Calculated properties

[DFT (r2SCAN)] (210)-oriented cubic tantalum cobalt beryllium boride Ta3Co4Be7B surface (Fm-3m, no. 225), without spin polarization: surface energy = 3.1 J/m²
[hybrid DFT (HSE06)] triclinic Ga24TaB7N32 (P1, no. 1): formation energy = -0.5 eV per atom
[HSE06+D3] trigonal lead fluoride PbF3 (P-31c, no. 163): theoretical band gap = 4.5 eV
[DFT (r2SCAN)] Pd5AgSe (P4/mmm): density = 10.53 g/cm³, energy above competing phases = 2 meV/atom, cohesive energy = 3.84 eV/atom, states at Fermi level = 0.38 per eV per atom
[DFT (r2SCAN)] triclinic K4Ga2O3(O2)2 (P-1, no. 2): volume = 16 Å³ per atom
[hybrid DFT (HSE06)] trigonal GeSi35C36 (P3m1, no. 156): theoretical band gap = 3.1 eV
[DFT (r2SCAN)] (3-1-21)-oriented rhombohedral calcium tungsten oxide CaW6O12 surface (R-3, no. 148) (remark: perhaps lowered by a distortion): surface energy = 1.4 J/m²
[r2SCAN+rVV10] CsCdZn3Ga3Al2Te3Se9 (P1), (010) surface (remark: may be polar): surface energy = 0.7 J/m²
[DFT (r2SCAN)] (100)-oriented tetragonal Sc2AsP surface (I4_1/amd, no. 141): work function = 4.3 eV
[DFT (r2SCAN)] triclinic lithium hafnium oxide Li4Hf2O5 (P1, no. 1): formation energy = -2.6 eV per atom
[DFT (r2SCAN)] monoclinic NbB3O7 (Cm, no. 8): formation energy = -2.6 eV per atom
[DFT (r2SCAN)] Mg4Ni4RuRh3In4 (P-43m), (110) surface, no spin: surface energy = 1.5 J/m²
[DFT (r2SCAN)] (110)-oriented cubic nickel aluminum germanide NiAlGe surface (F-43m, no. 216), without spin polarization: work function = 4.7 eV
[DFT (r2SCAN)] tetragonal yttrium scandium silicide Y2ScSi2 (P4/mbm, no. 127), N(i) center: binding energy of one added N atom = 3.81 eV, volume that one added N atom takes up = 0.4 Å³, change of the cell's net moment with one N atom added = -0.63 μB
[DFT-PBEsol] Na6O(SO4)2 (Fm-3m): bulk modulus = 44 GPa
[hybrid DFT (HSE06)] triclinic Cs11La13N2Se3S20 (P1, no. 1): theoretical band gap = 2.1 eV
[DFT (r2SCAN)] rhombohedral TlB4O6 (R-3, no. 148): theoretical least direct gap = 3.23 eV
[r2SCAN+rVV10] triclinic lithium zinc aluminum selenide Li16Zn8Al16Se39 (P1, no. 1): volume = 23 Å³ per atom
[hybrid DFT (HSE06)] trigonal AgSbTeO6 (P-31c, no. 163): theoretical least direct gap = 1.90 eV, theoretical band gap with spin-orbit coupling = 1.85 eV
[DFT (r2SCAN)] (11-21)-oriented hexagonal Ti5Si3C surface (P6_3/mcm, no. 193): surface energy = 2.4 J/m²
[PBEsol, with faces that a learned potential relaxed and DFT didn't] tetragonal platinum mercury cadmium boride Pt4HgCdB2 (I-42m, no. 121), face: (0 0 1): formation energy of a 5 nm particle, from slabs that a learned potential relaxed and DFT didn't = 0.025 eV per atom
[r2SCAN+U] monoclinic aluminum molybdenum oxide AlMoO3 (P2_1/m, no. 11): shear modulus = 62 GPa, Young's modulus = 160 GPa
[DFT (r2SCAN)] orthorhombic palladium dioxide (PdO2) (Pnnm, no. 58): net magnetic moment = 0.0 μB per atom
[DFT (r2SCAN)] tetragonal iridium manganese silicide Ir2MnSi (I4/mmm, no. 139): formation energy = -0.5 eV per atom